First-principles data

r²SCAN+rVV10 gives a surface O atom (bonded to H and 2 Zr; donating an H bond to S; 0.1 Å above the adsorbate-free surface's top heavy atom) beside reacted MeSH (split into CH3S (on Zr) and H (on O)) on clean (-111) face of ZrO<sub>2</sub> in the monoclinic phase (adsorbed at an areal density of 0.75/nm²) (remark: other products may be lower) a bond distance R(O–H) of 0.97 Å, a minimum O–Zr bond length of 2.15 Å, a longest O–Zr bond length of 2.19 Å and a length of the hydrogen bond donated to sulfur, measured between H and the acceptor of 2.44 Å. r²SCAN+rVV10 predicts that a surface O atom (bonded to H and 3 La, and to Al of the adsorbate; 0.1 Å above the adsorbate-free surface's top heavy atom) beside the adsorbed product of the step O-H* + O-AlMeCl* → (O)2AlCl* + CH4 (earlier: AlMe2Cl monomer binds at O-H and loses Me as CH4) on hydroxylated hexagonal La<sub>2</sub>O<sub>3</sub>(0001) with a surface OH concentration of 10.0 × 10¹⁴ cm⁻² (adsorbed at an areal density of 0.83/nm²) (remark: one of several forms of this termination; the surface is metastable, as it has a lower form; the product may have lower forms) has a bond distance R(O–H) of 0.96 Å, a minimum O–La bond length of 2.95 Å, a longest O–La bond length of 3.10 Å and a distance from surface O to the bonded Al atom of the adsorbate of 1.84 Å. r²SCAN+rVV10 predicts that a surface O atom (bonded to H and Ga, and to Ga of the adsorbate; donating an H bond to O; 0.5 Å below the adsorbate-free surface's top heavy atom; one of 2 alike) beside the adsorbed product of the step O-H* + O-GaEt2* → (O)2GaEt* + C2H6 (earlier: GaEt3 binds at O-H and loses Et as C2H6) on hydroxylated β-Ga<sub>2</sub>O<sub>3</sub>(010) at a terminal OH coverage of 5.8 nm⁻² and a bridging OH coverage of 5.8 nm⁻² (adsorbed at an areal density of 0.73/nm²) (remark: the product may have lower forms) has a bond distance R(O–H) of 0.97 Å, a bond distance R(O–Ga) of 1.90 Å, a distance from surface O to the bonded Ga atom of the adsorbate of 2.02 Å and a length of the hydrogen bond donated to oxygen, measured between H and the acceptor of 1.94 Å. r²SCAN+rVV10 predicts that a surface O atom (bonded to H and 2 Hf; accepting an H bond from O, donating an H bond to O; 0.2 Å below the adsorbate-free surface's top heavy atom) beside reacted hexafluoroacetylacetone (enol) (split into C5HF6O2 (on Hf) and H (on O)) on hydroxylated m-HfO<sub>2</sub>(001) slab with 7.6 bridge-bonded OH per nm² of surface (adsorbed at an areal density of 0.95/nm²) (remark: other products may be lower) has a bond distance R(O–H) of 0.99 Å, a minimum O–Hf bond length of 2.13 Å, a longest O–Hf bond length of 2.14 Å, a H···acceptor distance of the hydrogen bond accepted from O of 1.77 Å and a length of the hydrogen bond donated to oxygen, measured between H and the acceptor of 1.66 Å.